Q: What does r²SCAN give for CaPt4Zn8 (I4/mmm)?
A: The compression modulus is 126 GPa.

Q: What does r²SCAN give for BiMnS2Br (C2/m)?
A: The compression modulus is 42 GPa.

Task: estimate the r²SCAN result for Hf4Co2IrCu (R-3m).
Answer: compression modulus 164 GPa

Q: What does r²SCAN give for Sc2MgPd3 (P4/mmm)?
A: The compression modulus is 112 GPa.

Task: estimate the r²SCAN result for Li7NbO6 (R3).
Answer: compression modulus 102 GPa

Q: What does r²SCAN give for Ag2ZnSiS4 (Pmn21)?
A: The compression modulus is 67 GPa.

Q: What does r²SCAN give for Gd3Ru2Ge3 (Cmcm)?
A: The compression modulus is 101 GPa.

Q: What does r²SCAN give for α-nitrate of potash?
A: The compression modulus is 20 GPa.

Task: estimate the r²SCAN result for benjaminite Ag3Bi7S12.
Answer: compression modulus 43 GPa

Task: estimate the r²SCAN result for Mn2Co (I4/mmm).
Answer: compression modulus 122 GPa

Q: What does r²SCAN give for Zn4MnSe5 (R3m)?
A: The compression modulus is 62 GPa.

Q: What does r²SCAN give for Ba6NiPd2Au (R3)?
A: The compression modulus is 20 GPa.

Q: What does r²SCAN give for W2Cu3Ga8 (I-43d)?
A: The compression modulus is 124 GPa.

Q: What does r²SCAN give for Au4GaGe (P2/m)?
A: The compression modulus is 99 GPa.

Q: What does r²SCAN give for Y3Mg2AgAu3 (Amm2)?
A: The compression modulus is 83 GPa.

Task: estimate the r²SCAN result for Ca3Mg7Zn4 (C2/m).
Answer: compression modulus 39 GPa